Calculated properties

Within r²SCAN with HSE06 band edges, a substitutional Si impurity at the In site in ZnInGaO₄ (R3m) (atoms exchanged with reservoirs of the pure elements) (remark: not checked against measurements) is found to have an energy of defect formation with the Fermi level at the gap centre of -2.47 eV and an energetically most favorable charge state, Fermi level halfway between VBM and CBM of 1 e. A W interstitial defect in rutile (TiO₂) (atoms exchanged with reservoirs of the pure elements) was studied in DFT-HSE06 (remark: a lower state may be missing; the guest may have taken a host atom's site; an unsure finite-size correction; a hybrid suits this metal reservoir poorly; not checked against measurements), where its energy of defect formation with the Fermi level at the gap centre equals -5.17 eV, its energetically most favorable charge state, Fermi level halfway between VBM and CBM equals 6 e and its formation energy at the VBM for charge state +6 equals -15.39 eV. A substitutional B impurity at the Al site in ordered In₀.₇₅Al₀.₂₅As (P4̄3m) (chemically ordered alloy, elemental reservoirs (Δμ_i = 0 for all species)) was studied in DFT-HSE06 (remark: not checked against measurements), where its energy of defect formation with the Fermi level at the gap centre equals 2.42 eV, its energetically most favorable charge state, Fermi level halfway between VBM and CBM equals 0.00 e and its formation energy at the VBM for charge state 0 equals 2.42 eV. Within r²SCAN with HSE06 band edges, a C interstitial defect in α-Si₃N₄ (atoms exchanged with reservoirs of the pure elements) (remark: a lower state may be missing; not checked against measurements) is found to have an energy of defect formation with the Fermi level at the gap centre of 6.39 eV and an energetically most favorable charge state, Fermi level halfway between VBM and CBM of 0.00 e. Within rev-vdW-DF2 with HSE06 band edges, a B interstitial defect in InSb-I (atoms exchanged with reservoirs of the pure elements) (remark: an unsure finite-size correction; a lower state may be missing; not checked against measurements) is found to have an energy of defect formation with the Fermi level at the gap centre of 2.94 eV and an energetically most favorable charge state, Fermi level halfway between VBM and CBM of 1 e. Within rev-vdW-DF2 with HSE06 band edges, a Mg interstitial defect in cubic InAs (F4̄3m) (atoms exchanged with reservoirs of the pure elements) (remark: a lower state may be missing; not checked against measurements) is found to have an energy of defect formation with the Fermi level at the gap centre of -0.39 eV and an energetically most favorable charge state, Fermi level halfway between VBM and CBM of 2 e. A substitutional Sb impurity at the W site in 2H-WS₂ (atoms exchanged with reservoirs of the pure elements) was studied in rev-vdW-DF2 with HSE06 band edges (remark: not checked against measurements), where its energy of defect formation with the Fermi level at the gap centre equals 5.22 eV and its energetically most favorable charge state, Fermi level halfway between VBM and CBM equals -1 e. A substitutional Ta impurity at the Ga site in zincblende GaAs (atoms exchanged with reservoirs of the pure elements) was studied in rev-vdW-DF2 with HSE06 band edges (remark: not checked against measurements), where its energy of defect formation with the Fermi level at the gap centre equals 2.63 eV and its energetically most favorable charge state, Fermi level halfway between VBM and CBM equals 0.00 e. A Mg interstitial defect in cubic BAs (atoms exchanged with reservoirs of the pure elements) was studied in r²SCAN with HSE06 band edges (remark: a lower state may be missing; not checked against measurements), where its energy of defect formation with the Fermi level at the gap centre equals 4.53 eV and its energetically most favorable charge state, Fermi level halfway between VBM and CBM equals 2 e. A Ta interstitial defect in m-HfO₂ (atoms exchanged with reservoirs of the pure elements) was studied in rev-vdW-DF2 with HSE06 band edges (remark: a lower state may be missing; an unsure finite-size correction; not checked against measurements), where its energy of defect formation with the Fermi level at the gap centre equals 3.43 eV and its energetically most favorable charge state, Fermi level halfway between VBM and CBM equals 4 e. A substitutional Ta impurity at the Mo site in molybdenite (MoS₂) (P6₃/mmc) (atoms exchanged with reservoirs of the pure elements) was studied in DFT-HSE06 (remark: a hybrid suits this metal reservoir poorly; not checked against measurements), where its energy of defect formation with the Fermi level at the gap centre equals -1.31 eV, its energetically most favorable charge state, Fermi level halfway between VBM and CBM equals -1 e, its formation energy at the VBM for charge state 0 equals -0.71 eV and its formation energy at the VBM for charge state -1 equals -0.59 eV. Within rev-vdW-DF2 with HSE06 band edges, Au on Mg's site in MgO (Fm-3m) (with the pure elements as reservoirs) (remark: not checked against measurements) is found to have an energy of defect formation with the Fermi level at the gap centre of 8.23 eV and an energetically most favorable charge state, Fermi level halfway between VBM and CBM of 0.00 e. Interstitial Ta in cubic Y2O3 (Ia-3) (with the pure elements as reservoirs) was studied in r²SCAN with HSE06 band edges (remark: a lower state may be missing; an unsure finite-size correction; not checked against measurements), where its energy of defect formation with the Fermi level at the gap centre equals 2.77 eV and its energetically most favorable charge state, Fermi level halfway between VBM and CBM equals 4 e. Within r²SCAN with HSE06 band edges, a substitutional Te atom in cubic diamond (C) (atoms exchanged with reservoirs of the pure elements) (remark: not converged with the cell's size; an unsure finite-size correction; not checked against measurements) is found to have an energy of defect formation with the Fermi level at the gap centre of 18.66 eV and an energetically most favorable charge state, Fermi level halfway between VBM and CBM of 2 e. A substitutional F impurity at the N site in wurtzite GaN (P6₃mc) (atoms exchanged with reservoirs of the pure elements) was studied in rev-vdW-DF2 with HSE06 band edges (remark: not checked against measurements), where its energy of defect formation with the Fermi level at the gap centre equals -1.40 eV and its energetically most favorable charge state, Fermi level halfway between VBM and CBM equals 2 e. Interstitial F in Ge4Se3S (P-1) (an ordered alloy, with the pure elements as reservoirs) was studied in rev-vdW-DF2 with HSE06 band edges (remark: a lower state may be missing; not checked against measurements), where its energy of defect formation with the Fermi level at the gap centre equals -2.23 eV and its energetically most favorable charge state, Fermi level halfway between VBM and CBM equals -1 e. Within DFT-HSE06, a substitutional Ru impurity at the Ti site in tetragonal perovskite BaTiO₃ (atoms exchanged with reservoirs of the pure elements) (remark: the perfect host is probably unstable at 0 K; a hybrid suits this metal reservoir poorly; not checked against measurements) is found to have an energy of defect formation with the Fermi level at the gap centre of 6.64 eV, an energetically most favorable charge state, Fermi level halfway between VBM and CBM of 1 e, a formation energy at the VBM for charge state +4 of 3.99 eV, a formation energy at the VBM for charge state +3 of 4.07 eV, a formation energy at the VBM for charge state +2 of 4.36 eV and a formation energy at the VBM for charge state +1 of 4.95 eV. Within r²SCAN with HSE06 band edges, a substitutional Y impurity at the Si site in zircon-type HfSiO₄ (atoms exchanged with reservoirs of the pure elements) (remark: not converged with the cell's size; not checked against measurements) is found to have an energy of defect formation with the Fermi level at the gap centre of 2.90 eV and an energetically most favorable charge state, Fermi level halfway between VBM and CBM of -1 e. Within DFT-HSE06, a substitutional B impurity at the S site in wurtzite CdS (atoms exchanged with reservoirs of the pure elements) (remark: not checked against measurements) is found to have an energy of defect formation with the Fermi level at the gap centre of 5.05 eV, an energetically most favorable charge state, Fermi level halfway between VBM and CBM of 1 e, a formation energy at the VBM for charge state +3 of 1.89 eV, a formation energy at the VBM for charge state +1 of 3.94 eV and a formation energy at the VBM for charge state -1 of 7.75 eV. Within rev-vdW-DF2 with HSE06 band edges, Zn on Sb's site in orthorhombic Sb2Se3 (Pnma) (on the 4c site with 6 Se neighbours at a mean 2.95 Å, with the pure elements as reservoirs) (remark: not checked against measurements) is found to have an energy of defect formation with the Fermi level at the gap centre of -0.08 eV and an energetically most favorable charge state, Fermi level halfway between VBM and CBM of -1 e. Within DFT-HSE06, a Si interstitial defect in zincblende AlP (F4̄3m) (atoms exchanged with reservoirs of the pure elements) (remark: a lower state may be missing; not checked against measurements) is found to have an energy of defect formation with the Fermi level at the gap centre of 3.91 eV, an energetically most favorable charge state, Fermi level halfway between VBM and CBM of 2 e, a formation energy at the VBM for charge state +2 of 1.63 eV, a formation energy at the VBM for charge state +1 of 3.03 eV and a formation energy at the VBM for charge state 0 of 4.57 eV. A substitutional F impurity at the P site in ordered InAs₀.₂₅P₀.₇₅ (P4̄3m) (chemically ordered alloy, elemental reservoirs (Δμ_i = 0 for all species)) was studied in rev-vdW-DF2 with HSE06 band edges (remark: not checked against measurements), where its energy of defect formation with the Fermi level at the gap centre equals -2.04 eV and its energetically most favorable charge state, Fermi level halfway between VBM and CBM equals 0.00 e. Within rev-vdW-DF2 with HSE06 band edges, a substitutional Na impurity at the Ge site in ordered Ge₀.₂₅Si₀.₇₅ (P4̄m2) (chemically ordered alloy, elemental reservoirs (Δμ_i = 0 for all species)) (remark: not converged with the cell's size; not checked against measurements) is found to have an energy of defect formation with the Fermi level at the gap centre of 3.49 eV and an energetically most favorable charge state, Fermi level halfway between VBM and CBM of 0.00 e. Within r²SCAN with HSE06 band edges, interstitial As in B4C (Cm) (with the pure elements as reservoirs) (remark: a lower state may be missing; the guest may have taken a host atom's site; not checked against measurements) is found to have an energy of defect formation with the Fermi level at the gap centre of 8.49 eV and an energetically most favorable charge state, Fermi level halfway between VBM and CBM of 1 e. A substitutional Cu impurity at the C site in 4H-SiC (P6₃mc) (site 2a, first shell 4 × Si at 1.89 Å on average, μ_i = μ_i(elemental)) was studied in r²SCAN with HSE06 band edges (remark: not checked against measurements), where its energy of defect formation with the Fermi level at the gap centre equals 6.30 eV and its energetically most favorable charge state, Fermi level halfway between VBM and CBM equals 1 e. A substitutional N atom in Te-I (atoms exchanged with reservoirs of the pure elements) was studied in DFT-HSE06 (remark: an unsure finite-size correction; not checked against measurements), where its energy of defect formation with the Fermi level at the gap centre equals 2.97 eV, its energetically most favorable charge state, Fermi level halfway between VBM and CBM equals -1 e, its formation energy at the VBM for charge state 0 equals 3.23 eV and its formation energy at the VBM for charge state -1 equals 3.33 eV. Within rev-vdW-DF2 with HSE06 band edges, Ru on Li's site in ferroelectric LiTaO3 (R3c) (with the pure elements as reservoirs) (remark: not checked against measurements) is found to have an energy of defect formation with the Fermi level at the gap centre of 3.72 eV and an energetically most favorable charge state, Fermi level halfway between VBM and CBM of 2 e. A Mo interstitial defect in trigonal YOF (atoms exchanged with reservoirs of the pure elements) was studied in r²SCAN with HSE06 band edges (remark: a lower state may be missing; not checked against measurements), where its energy of defect formation with the Fermi level at the gap centre equals 4.28 eV and its energetically most favorable charge state, Fermi level halfway between VBM and CBM equals 2 e. A substitutional Ce impurity at the Si site in sinoite (Si₂ON₂) (atoms exchanged with reservoirs of the pure elements) was studied in rev-vdW-DF2 with HSE06 band edges (remark: not converged with the cell's size; not checked against measurements), where its energy of defect formation with the Fermi level at the gap centre equals 1.98 eV and its energetically most favorable charge state, Fermi level halfway between VBM and CBM equals 0.00 e. Within DFT-HSE06, a substitutional Er impurity at the Hf site in ordered Hf₀.₅Zr₀.₅O₂ (P1̄) (chemically ordered alloy, elemental reservoirs (Δμ_i = 0 for all species)) (remark: a hybrid suits this metal reservoir poorly; the guest's 4f shell is frozen; not checked against measurements) is found to have an energy of defect formation with the Fermi level at the gap centre of 1.10 eV, an energetically most favorable charge state, Fermi level halfway between VBM and CBM of -1 e, a formation energy at the VBM for charge state +1 of 2.11 eV and a formation energy at the VBM for charge state -1 of 3.83 eV. Within r²SCAN+rVV10 with HSE06 band edges, a substitutional Cl impurity at the Se site in 2H-MoSe₂ (atoms exchanged with reservoirs of the pure elements) (remark: not checked against measurements) is found to have an energy of defect formation with the Fermi level at the gap centre of 0.33 eV and an energetically most favorable charge state, Fermi level halfway between VBM and CBM of 1 e. Interstitial Cu in ZrO2 (Pca21) (with the pure elements as reservoirs) was studied in rev-vdW-DF2 with HSE06 band edges (remark: a lower state may be missing; not checked against measurements), where its energy of defect formation with the Fermi level at the gap centre equals 3.03 eV and its energetically most favorable charge state, Fermi level halfway between VBM and CBM equals 1 e.